{"compound": "GaN", "system": "Cr_Ga center, charge +1, spin 1, about C3v symmetry, nucleus: Ga with 4 N at 1.93 to 2.00 Å, 3.18 Å from the atom with the most spin, mean of 3 alike", "method": "DD-PBE0 on HSE06 geometries", "remark": "the isotropic part lacks core polarization", "A_iso(⁶⁹Ga) [MHz]": 27.9, "⁶⁹Ga anisotropic hyperfine parameter b (A∥ = a + 2b) [MHz]": 1.88}